{"formula": "SrTaO3", "sg": "R-3m, no. 166", "xc": "r²SCAN+rVV10", "density of states within about 0.4 eV of the Fermi level [states/eV per atom]": 0.221}
{"formula": "K4NaCl5", "sg": "C2/m", "case": "neutral Li interstitial, 30-atom cell", "xc": "GGA-PBEsol", "theoretical widest gap near the Fermi level [eV]": 4.937, "theoretical gap between filled and empty levels [eV]": 0.000}
{"formula": "Si3GeSn2", "sg": "Cm", "case": "(010) surface, 4.1 Å film, hydrogen-capped", "xc": "r²SCAN", "theoretical smallest direct gap [eV]": 2.040}
{"formula": "Sc2GeSiO7", "sg": "Cm, no. 8", "case": "substitutional nitrogen on the oxygen site (site 3 of 5), 7.14% N substitution", "xc": "GGA-PBEsol", "theoretical widest gap near the Fermi level [eV]": 2.744, "theoretical gap between filled and empty levels [eV]": 0.502}
{"formula": "MnGe", "sg": "P213, no. 198", "xc": "GGA-PBE", "remark": "doubtful", "density of states within about 0.2 eV of the Fermi level [states/eV per atom]": 0.459, "spin polarisation near the Fermi level [%]": -26.56}
{"formula": "Ta3Ge5Si (001) surface", "sg": "C2, no. 5", "case": "slab thickness = 13.5 Å", "xc": "r²SCAN", "remark": "doubtful: it includes the strain energy of another functional's geometry", "surface energy [J/m2]": 1.8}
{"formula": "Nb6SiC2N3", "sg": "Amm2, no. 38", "xc": "PET-MAD-S 1.6 (machine-learned potential)", "volume [Å³/atom]": 12}
{"formula": "NbPdSi (001) surface", "sg": "Pnma, no. 62", "case": "slab thickness = 14.8 Å", "xc": "GGA-PBEsol", "work function [eV]": 4.3}
{"formula": "AuCuSn2", "sg": "Imm2, no. 44", "xc": "GGA-PBE", "volume [Å³/atom]": 22}
{"formula": "Cs5AgSe3", "sg": "P31m, no. 157", "case": "neutral silver-on-cesium antisite (3-fold site), supercell size: 27 atoms, reference: pure elements", "xc": "GGA-PBE", "defect formation energy [eV]": 1.6}
{"formula": "VW3Ge2Si6", "sg": "C2/m, no. 12", "xc": "PET-OMAD-S (machine-learned potential)", "bulk modulus [GPa]": 199}
{"formula": "CuGaAsCl (010) surface", "sg": "Cc, no. 9", "case": "slab thickness = 7.9 Å", "xc": "PET-OMAD-S (machine-learned potential)", "surface energy [J/m2]": 0.2}
{"formula": "Mo3Si", "sg": "Fm-3m", "case": "In substituting for Si, 1 in 8", "xc": "MS2", "density of states within about 0.4 eV of the Fermi level [states/eV per atom]": 0.739}
{"formula": "TiTaCN", "sg": "R3m", "case": "(11-20) surface, 9.2 Å film", "xc": "GGA-PBEsol", "density of states within about 0.2 eV of the Fermi level [states/eV per atom]": 0.344}
{"formula": "rutile GeO2 (001) surface", "sg": "P42/mnm, no. 136", "case": "slab thickness = 7.3 Å", "xc": "GGA-PBEsol", "theoretical band gap [eV]": 0.3, "lab value": "bulk GeO2 (rutile, P42/mnm): band gap = 4.68 eV"}
{"formula": "WTaS2Se2", "sg": "P-6m2, no. 187", "case": "neutral selenium-on-sulfur antisite, 24-atom host supercell", "xc": "rev-vdW-DF2", "density of states within about 0.4 eV of the Fermi level [states/eV per atom]": 0.365}